Calculated properties

Within transition-state theory on r2SCAN+rVV10 (no better than guessing on published processes), the initial uptake of HfCl4 with no inhibitor on Cl/Si(100)-(2×1) (1 Cl per dimer atom) vs a-SiO₂ (OH density 4.1 nm⁻²) (gas-phase precursor at a pressure of 10 Pa) (remark: this method missed its lab check on sticking probabilities; first steps on ideal surfaces, not a film's selectivity; one patch of a glass that a learned potential made; the limits are for a further step that takes 1 s or no time; the slab has a lower form; this approach missed its lab check on selectivity; uptake on Cl-terminated Si is rough) is found to have a lower limit of the log10 uptake rate ratio (Cl-terminated Si/SiO₂) at 150 °C of -39.9, a lower limit of the log10 uptake rate ratio (Cl-terminated Si/SiO₂) at 250 °C of -35.3, a lower limit of the log10 uptake rate ratio (Cl-terminated Si/SiO₂) at 350 °C of -32.2, an upper limit of log10 selectivity (ratio of uptake rates) for Cl-terminated Si over SiO₂ at 150 °C of -29.9, an upper limit of log10 selectivity (ratio of uptake rates) for Cl-terminated Si over SiO₂ at 250 °C of -25.1 and an upper limit of log10 selectivity (ratio of uptake rates) for Cl-terminated Si over SiO₂ at 350 °C of -21.8.